First-principles data

When CsCaWReO8 [P2/c] is calculated with r2SCAN, the net magnetic moment μ is 0.00 μ_B/atom. When Ti3SnO8 [C2/m] is calculated with B3LYP, the net magnetic moment μ is 0.00 μ_B/atom.